Computed values

We ran WC on Ti2ZrBa3O9 [Amm2, #38] and found that its hole mass (harmonic mean over directions) is 1.450 m_e. When MgZnGa4O8 [F-43m] is calculated with GGA-PBE, the mean electron effective mass is 0.25 electron masses. When KI [Cmcm] (on the lattice of TlI) is calculated with HSE06@PBE, the theoretical band gap is 4.7 eV. Measurements on unstrained KI (rock salt, Fm-3m) find a band gap of 6.34 eV (mostly low-temperature values). When Mn2HgPb [P4/mmm] is calculated with PET-OMat-S (machine-learned potential) (remark: not the ground state), the lowest optical phonon at the zone centre (negative if imaginary) is 46.24 cm⁻¹.